Computed values

| Crystal | Symmetry | System | Functional | Result | experimental value |
|---|---|---|---|---|---|
| triclinic Mo₆Nb₂Ti (010) surface | #2 | 13.3 Å film | HISS | density of states within about 0.2 eV of the Fermi level 0.577 states/eV per atom | - |
| monoclinic potassium tantalate (KTaO₃) | #15 | neutral V_Ta defect (4-fold site), 40-atom cell | HSE06 hybrid DFT | calculated widest gap near the Fermi level 2.601 eV; calculated gap between filled and empty levels 0.038 eV; net spin moment of the cell 1 μB; largest spin moment on one atom 0.649 μB | undoped KTaO3 (perovskite): band gap 3.5 eV (indirect) |